r2SCAN+rVV10 predicts that a neutral Sn atom on Si's site in (0001̄)-oriented 4H-SiC with its surface capped by H atoms (0.98 nm² supercell) (remark: this method missed its lab check) has a segregation energy from the sixth atomic layer to the second atomic layer (negative if favourable) of -0.18 eV and a segregation energy from the sixth atomic layer to the fourth atomic layer (negative if favourable) of 0.00 eV.

rev-vdW-DF2//r2SCAN+rVV10 gives a neutral O atom on N's site in H-terminated GaN(0001)-(2×2) with N adatoms (1.05 nm² surface cell) (remark: r2SCAN+rVV10 missed its lab check; the polar slab has an unscreened field) a segregation energy from the sixth atomic layer to the second atomic layer, negative if favourable of -0.62 eV and an E_seg, 6th → 4th layer (negative if favorable) of -0.26 eV.